Computed values

We ran HSE06 on a (100) thin film of Sc4SiPS2 (thickness ≈ 10 Å, In substituted for the outermost Sc) and found that its theoretical band gap is 0.00 eV. We ran r2SCAN+rVV10 on an As atom occupying a Se lattice site (site 2 of 3) in WMoSe3Te (P-6m2, no. 187) (1 in every 18 substituted) and found that its lattice constant a is 3.360 Å, its lattice constant c is 26.67 Å, its mean distance from the doped site to its 3 nearest neighbours is 2.533 Å and its change in volume per atom is -0.435 %. When Zr4NiS8 (C2/m, no. 12) is calculated with r²SCAN, the density of states within about 0.4 eV of the Fermi level is 0.335 states/eV per atom. When Ca4Ir4RuAu3 (P2/m, no. 10) is calculated with LDA (remark: doubtful: it includes the strain energy of another functional's geometry), the energy of mixing from CaIrAu and CaIrRu in the Imma structure is -22.49 meV/atom. When a Zn atom occupying a Sn lattice site in Sr3In2Sn2 (Immm, no. 71) (1 in every 10 substituted) is calculated with HSE06, the density of states within about 0.4 eV of the Fermi level is 0.296 states/eV per atom. We ran BEEF-vdW on the (100) surface of Fe2Pt2Ni3 (C2/m) (4.1 Å film) and found that its density of states within about 0.2 eV of the Fermi level is 1.199 states/eV per atom, its spin polarisation near the Fermi level is -72.59 % and its largest spin moment on one atom is 3.010 μB. We ran HISS on the (001) surface of TaRh2 (Cmcm) (7.8 Å film) and found that its theoretical band gap is 0.00 eV. We ran PBEsol on Gd2Au2Sn (P4/mbm) and found that its density of states within about 0.2 eV of the Fermi level is 0.608 states/eV per atom, its spin polarisation near the Fermi level is -23.06 % and its largest spin moment on one atom is 6.964 μB.